## BeZnS2 [Pmn21], (010) surface, 7.2 Å film
DFT-LDA results
computed electronic band gap: 3.1 eV